Computed values

When a Ga atom (bonded to 4 O; 3.70 Å from the defect) at an O vacancy (charge +2; the missing O was bonded to 3 In and 1 Ga; nearest metals In at 2.2 Å, Ga at 2.2 Å, In at 2.4 Å, In at 2.9 Å and Zn at 3.5 Å) in amorphous form of InGaZnO<sub>4</sub> is calculated with LAK on r2SCAN geometries (remark: such values missed their lab check; a learned potential made the glass), the nuclear quadrupole coupling constant C_Q of ⁷¹Ga is -13.7 MHz.